Calculated properties

r2SCAN with HSE06's shift gives non-crystalline P0.09Se0.91 (remark: a learned potential made the glass) a n (λ = 1550 nm) of 2.686.
r2SCAN+rVV10 gives non-crystalline B-C-N-H (29 at.% C, 15 at.% N and 5 at.% H, balance B, density 2.817 g/cm³) (remark: a learned potential made the glass) a Young modulus of 450 GPa, a CN_avg of 4.18, an average bond length d_avg of 1.608 angstrom, a per-atom formation energy of 0.00236 eV per atom and a hydrostatic pressure P of 15 GPa.
r2SCAN+rVV10 predicts that non-crystalline In0.11Ge0.25Si0.2Se0.44 (remark: a learned potential made the glass) has a mass density (ρ) of 4.503 g/cm3, a Young modulus of 36.0 GPa, a CN_avg of 3.13, an average bond length d_avg of 2.479 angstrom and a per-atom formation energy of -0.211 eV per atom.
r2SCAN+rVV10 gives non-crystalline SiBCaOxNy (Si:B:Ca = 72:22:6, O:N = 33:67) (remark: a learned potential made the glass) a mass density (ρ) of 2.591 g/cm3, a Young modulus of 142 GPa, an average coordination number of the cations of 3.85, an average bond length d_avg of 1.734 angstrom and a per-atom formation energy of -1.58 eV per atom.
r2SCAN+rVV10 gives non-crystalline Zn0.59Ge0.21W0.2O1.61 (remark: a learned potential made the glass) a mass density (ρ) of 5.731 g/cm3, a Young modulus of 70.8 GPa, an average coordination number of the cations of 4.51, an average bond length d_avg of 1.914 angstrom and a per-atom formation energy of -1.84 eV per atom.
DFT-r2SCAN gives non-crystalline Hf0.77La0.18Si0.05O1.91 (remark: a learned potential made the glass) a low-frequency dielectric constant of 20.7.
r2SCAN with HSE06's shift predicts that non-crystalline Si0.06Se0.94 (remark: a learned potential made the glass) has a n (λ = 1550 nm) of 2.575.
r2SCAN+D3 gives non-crystalline Ga0.15Ge0.2Si0.2S0.45 (remark: a learned potential made the glass) a calculated electronic band gap ignoring tail states of 1.74 eV.
DFT-r2SCAN predicts that non-crystalline Si0.83Li0.17O1.745 (remark: a learned potential made the glass) has a low-frequency dielectric constant of 4.61.
DFT-r2SCAN gives non-crystalline SiYAlOxNy (Si:Y:Al = 41:32:27, O:N = 80:20) (remark: a learned potential made the glass) a low-frequency dielectric constant of 10.7.
r2SCAN with HSE06's shift gives non-crystalline SiOxNy (O:N = 74:26) (remark: a learned potential made the glass) a calculated Tauc bandgap E_g of 5.86 eV and a n (λ = 633 nm) of 1.613.
r2SCAN with HSE06's shift gives non-crystalline SiBOxNy (Si:B = 85:15, O:N = 50:50) (remark: a learned potential made the glass) a calculated Tauc bandgap E_g of 4.78 eV and a n (λ = 633 nm) of 1.760.
r2SCAN with HSE06's shift gives non-crystalline SiAlYOxNy (Si:Al:Y = 57:30:13, O:N = 70:30) (remark: a learned potential made the glass) a calculated Tauc bandgap E_g of 5.08 eV and a n (λ = 633 nm) of 1.773.
DFT-r2SCAN predicts that non-crystalline Si0.42La0.36Al0.22O1.71 (remark: a learned potential made the glass) has a ΔE_form of -3.286 eV per atom.
r2SCAN+rVV10 predicts that non-crystalline Si0.5B0.22Zn0.18Al0.1O1.66 (remark: a learned potential made the glass) has a mass density (ρ) of 2.580 g/cm3, a Young modulus of 56.0 GPa, an average coordination number of the cations of 3.77, an average bond length d_avg of 1.660 angstrom and a per-atom formation energy of -2.69 eV per atom.
r2SCAN+rVV10 predicts that amorphous Si70Al30 oxynitride with 30% N (remark: a learned potential made the glass) has a mass density (ρ) of 2.748 g/cm3, a Young modulus of 136 GPa, an average coordination number of the cations of 4.08, an average bond length d_avg of 1.713 angstrom and a per-atom formation energy of -2.37 eV per atom.
r2SCAN with HSE06's shift gives non-crystalline Si0.5La0.25Zr0.25O1.875 (remark: a learned potential made the glass) a calculated Tauc bandgap E_g of 5.80 eV and a n (λ = 633 nm) of 1.813.
DFT-r2SCAN predicts that non-crystalline Si0.74K0.2Zr0.06O1.7 (remark: a learned potential made the glass) has a low-frequency dielectric constant of 5.61.
r2SCAN+rVV10 predicts that non-crystalline Si0.5La0.33B0.17O1.75 (remark: a learned potential made the glass) has a mass density (ρ) of 3.859 g/cm3, a Young modulus of 64.1 GPa, an average coordination number of the cations of 4.92, an average bond length d_avg of 2.031 angstrom and a per-atom formation energy of -3.21 eV per atom.
r2SCAN+rVV10 predicts that non-crystalline As0.5Te0.39Se0.11 (remark: a learned potential made the glass) has a mass density (ρ) of 5.114 g/cm3, a Young modulus of 18.9 GPa, a CN_avg of 2.51, an average bond length d_avg of 2.579 angstrom and a per-atom formation energy of 0.0880 eV per atom.
r2SCAN+rVV10 predicts that non-crystalline Ta0.66Ti0.19Zr0.15O2.33 (remark: a learned potential made the glass) has a mass density (ρ) of 6.690 g/cm3, a Young modulus of 104 GPa, an average coordination number of the cations of 5.80, an average bond length d_avg of 1.986 angstrom and a per-atom formation energy of -3.15 eV per atom.
DFT-r2SCAN predicts that non-crystalline Si0.5Al0.33Y0.17O1.75 (remark: a learned potential made the glass) has a low-frequency dielectric constant of 7.17.
r2SCAN+rVV10 predicts that amorphous Zn28Ga26In26Ge20 oxide (remark: a learned potential made the glass) has a mass density (ρ) of 5.584 g/cm3, a Young modulus of 92.2 GPa, an average coordination number of the cations of 4.71, an average bond length d_avg of 1.974 angstrom and a per-atom formation energy of -1.79 eV per atom.
DFT-HSE06 gives non-crystalline Si0.415Al0.405Mg0.18O1.617 (remark: a learned potential made the glass) a calculated band gap E_g including band-tail states of 5.34 eV.
r2SCAN+rVV10 gives non-crystalline Ge0.05Se0.35S0.6 (remark: a learned potential made the glass) a mass density (ρ) of 2.926 g/cm3, a Young modulus of 10.6 GPa, a CN_avg of 2.10, an average bond length d_avg of 2.194 angstrom and a per-atom formation energy of 0.0488 eV per atom.
DFT-r2SCAN predicts that non-crystalline Ge0.5Pb0.37Hf0.13O1.63 (remark: a learned potential made the glass) has a low-frequency dielectric constant of 13.8.
DFT-r2SCAN predicts that glassy silicon-carbon-oxygen-hydrogen (17 at.% Si, 29 at.% C, 10 at.% O and 44 at.% H, 2.284 g/cc) (remark: a learned potential made the glass) has a low-frequency dielectric constant of 5.67.
r2SCAN with HSE06's shift predicts that amorphous H48B18N18Si16 at 2.170 g/cm³ (remark: a learned potential made the glass; this method failed a lab check: refractive index) has a n (λ = 633 nm) of 2.321.
DFT-r2SCAN gives non-crystalline Ti0.87Si0.13O2 (remark: a learned potential made the glass) a low-frequency dielectric constant of 24.1.
r2SCAN with HSE06's shift predicts that non-crystalline As0.06Te0.36Se0.58 (remark: a learned potential made the glass) has a n (λ = 1550 nm) of 3.641.
r2SCAN with HSE06's shift predicts that non-crystalline Si0.67Y0.33O1.835 (remark: a learned potential made the glass) has a calculated Tauc bandgap E_g of 6.47 eV and a n (λ = 633 nm) of 1.663.
DFT-r2SCAN predicts that a-Co0.5Ni0.18B0.32 (remark: a learned potential made the glass) has a mass density (ρ) of 7.988 g/cm3, a CN_avg of 11.8, an average bond length d_avg of 2.332 angstrom and a per-atom formation energy of -0.0383 eV per atom.